First-principles data

Q: What does r2SCAN meta-GGA give for CoSc₄Zr (#123)?
A: The plasma frequency is 3.13 eV, the rms Fermi velocity is 2.89 ×10⁵ m/s, the resistivity times mean free path is 15.4 ×10⁻¹⁶ Ω m², the lowest plasma frequency is 2.43 eV, the highest plasma frequency is 3.43 eV and the resistivity times mean free path along best axis is 13.3 ×10⁻¹⁶ Ω m².

Task: estimate the r²SCAN+U result for Cu3MgFe2O8 (R-3m).
Answer: plasma frequency 1.45 eV, rms Fermi velocity 1.84 ×10⁵ m/s, resistivity times mean free path 45.9 ×10⁻¹⁶ Ω m², lowest plasma frequency 1.29 eV, highest plasma frequency 1.72 eV and resistivity times mean free path along best axis 35.5 ×10⁻¹⁶ Ω m²

Q: What does r2SCAN meta-GGA give for V3RhC (C2/m)?
A: The plasma frequency is 1.93 eV, the rms Fermi velocity is 1.47 ×10⁵ m/s, the resistivity times mean free path is 21.9 ×10⁻¹⁶ Ω m², the lowest plasma frequency is 1.69 eV, the highest plasma frequency is 2.25 eV and the resistivity times mean free path along best axis is 16.7 ×10⁻¹⁶ Ω m².

Task: estimate the r2SCAN meta-GGA result for Al₅Ir₆Mg (#71).
Answer: plasma frequency 5.30 eV, rms Fermi velocity 11.8 ×10⁵ m/s, resistivity times mean free path 21.6 ×10⁻¹⁶ Ω m², lowest plasma frequency 5.18 eV, highest plasma frequency 5.38 eV and resistivity times mean free path along best axis 20.6 ×10⁻¹⁶ Ω m²

Task: estimate the r2SCAN meta-GGA result for Au₇SbSr₂ (#115).
Answer: plasma frequency 4.33 eV, rms Fermi velocity 7.59 ×10⁵ m/s, resistivity times mean free path 20.9 ×10⁻¹⁶ Ω m², lowest plasma frequency 3.12 eV, highest plasma frequency 4.82 eV and resistivity times mean free path along best axis 17.3 ×10⁻¹⁶ Ω m²

Q: What does r2SCAN meta-GGA give for Ni₃SiY (#99)?
A: The plasma frequency is 4.38 eV, the rms Fermi velocity is 3.94 ×10⁵ m/s, the resistivity times mean free path is 11.3 ×10⁻¹⁶ Ω m², the lowest plasma frequency is 4.23 eV, the highest plasma frequency is 4.67 eV and the resistivity times mean free path along best axis is 10.5 ×10⁻¹⁶ Ω m².

Task: estimate the r2SCAN meta-GGA result for LaRhYZn (#216).
Answer: plasma frequency 4.74 eV, rms Fermi velocity 5.89 ×10⁵ m/s and resistivity times mean free path 12.9 ×10⁻¹⁶ Ω m²

Q: What does r2SCAN meta-GGA give for Cu4Zn2Ge (Cmmm)?
A: The plasma frequency is 7.03 eV, the rms Fermi velocity is 9.10 ×10⁵ m/s, the resistivity times mean free path is 9.76 ×10⁻¹⁶ Ω m², the lowest plasma frequency is 6.86 eV, the highest plasma frequency is 7.13 eV and the resistivity times mean free path along best axis is 9.13 ×10⁻¹⁶ Ω m².

Q: What does r2SCAN meta-GGA give for Mg6GaSn5 (P2/m)?
A: The plasma frequency is 8.46 eV, the rms Fermi velocity is 12.8 ×10⁵ m/s, the resistivity times mean free path is 9.26 ×10⁻¹⁶ Ω m², the lowest plasma frequency is 7.45 eV, the highest plasma frequency is 9.48 eV and the resistivity times mean free path along best axis is 7.87 ×10⁻¹⁶ Ω m².

Task: estimate the r2SCAN meta-GGA result for Al₂MgSrZn (#44).
Answer: plasma frequency 5.13 eV, rms Fermi velocity 8.14 ×10⁵ m/s, resistivity times mean free path 15.4 ×10⁻¹⁶ Ω m², lowest plasma frequency 4.87 eV, highest plasma frequency 5.59 eV and resistivity times mean free path along best axis 13.8 ×10⁻¹⁶ Ω m²

Task: estimate the r2SCAN meta-GGA result for CaLiPt₂Si₂ (#164).
Answer: plasma frequency 6.22 eV, rms Fermi velocity 8.53 ×10⁵ m/s, resistivity times mean free path 11.5 ×10⁻¹⁶ Ω m², lowest plasma frequency 3.19 eV, highest plasma frequency 7.28 eV and resistivity times mean free path along best axis 8.85 ×10⁻¹⁶ Ω m²

Task: estimate the r2SCAN meta-GGA result for Ba₃Bi₂Sn₉ (#71).
Answer: plasma frequency 3.64 eV, rms Fermi velocity 6.00 ×10⁵ m/s, resistivity times mean free path 24.3 ×10⁻¹⁶ Ω m², lowest plasma frequency 2.21 eV, highest plasma frequency 4.64 eV and resistivity times mean free path along best axis 15.7 ×10⁻¹⁶ Ω m²

Task: estimate the r²SCAN+U result for EuAmZrVO6 (Cm).
Answer: plasma frequency 0.51 eV, rms Fermi velocity 0.36 ×10⁵ m/s, resistivity times mean free path 73.6 ×10⁻¹⁶ Ω m², lowest plasma frequency 0.35 eV, highest plasma frequency 0.67 eV and resistivity times mean free path along best axis 46.5 ×10⁻¹⁶ Ω m²

Task: estimate the r²SCAN+U result for cubic MnO₃Pb.
Answer: plasma frequency 3.26 eV, rms Fermi velocity 3.73 ×10⁵ m/s, resistivity times mean free path 19.5 ×10⁻¹⁶ Ω m² and spin polarisation of current 94 %

Q: What does r2SCAN meta-GGA give for CaCo2GeP (I4mm)?
A: The plasma frequency is 3.42 eV, the rms Fermi velocity is 3.79 ×10⁵ m/s, the resistivity times mean free path is 17.0 ×10⁻¹⁶ Ω m², the lowest plasma frequency is 3.27 eV, the highest plasma frequency is 3.69 eV and the resistivity times mean free path along best axis is 16.1 ×10⁻¹⁶ Ω m².

Q: What does r²SCAN+rVV10 give for Ba3Mg2Sb4 (C2/m)?
A: The plasma frequency is 0.80 eV, the rms Fermi velocity is 2.93 ×10⁵ m/s, the resistivity times mean free path is 247 ×10⁻¹⁶ Ω m², the lowest plasma frequency is 0.23 eV, the highest plasma frequency is 1.08 eV and the resistivity times mean free path along best axis is 144 ×10⁻¹⁶ Ω m².